formula, space group, system, method, result
(100) TiPt5 surface, "Cmmm, No. 65", t_film = 9.7 Å, r2SCAN meta-GGA, E_surf 2.30 J/m^2
CoAl11, "P-3m1, No. 164", -, MS-PBEl, density of states N(E) averaged over approximately E_F ± 0.4 eV 0.442 states/eV per atom; DOS spin polarization near E_F -11.60 %; largest local magnetic moment (spin contribution) 0.856 μ_B
(100) Ti2Ni surface, "I4/mmm, No. 139", t_film = 13.4 Å, r2SCAN meta-GGA, E_surf 2.41 J/m^2
Y2Ir4GeSi3, "P-4m2, No. 115", -, OFR2, density of states N(E) averaged over approximately E_F ± 0.4 eV 0.459 states/eV per atom